Calculated properties

r2SCAN meta-GGA run on Zr2NbAl (space group P4/mmm) finished: states at the Fermi level per eV per atom of its element (Zr 4d) = 0.93, states at the Fermi level per eV per atom of its element (Nb 4d) = 1.48, states at the Fermi level per eV per atom of its element (Al 3p) = 0.58